Calculated properties

crystal, symmetry, theory, avg. distance from Ni to its 10 NNs [Å]
Ni1 Pd1 Si2, "P21/m, #11", DFT (PBE), 2.553